- rhombohedral gallium antimonide [R-3m, No. 166], at 2 gigapascals: LDA density of states within about 0.2 eV of the Fermi level 0.492 states/eV per atom, mean Fermi velocity 13.46 10⁵ m/s
- tetragonal hafnium silicon selenide [P4/nmm, No. 129], +2% biaxial strain parallel to (001), zero out-of-plane strain: r²SCAN (remark: doubtful) energy relative to the unstrained cell 13.43 meV/atom
- monoclinic ordered Sn0.25Ge0.75 [Cm, No. 8]: GGA-PBEsol volume 26 Å³/atom
- tetragonal TiAlPbLaO6 [P42/mmc, No. 131], -1% (001) biaxial strain: r²SCAN strain normal to the (001) plane 0.853 %